Simulation summary

Compound & Case & Functional & Remark & Depth of the bulk valence band maximum below the higher of the two surface vacuum levels [eV] \\
\hline
a free-standing (101) film of 5 cation layers cut from tetragonal (P42/nmc) Hf0.5Zr0.5O2 & indexed on a 3.6 × 3.6 × 5.2 Å cell, Hf and Zr in alternate planes, with 3 NH3 taken up on each face per 45 Å² cell & r2SCAN+rVV10 & the same calculation in HSE06 missed its lab check; it may have no barrier to the lower form; sensitive to the arrangement of H; only metastable; the k-mesh can miss a band edge & 5.22 \\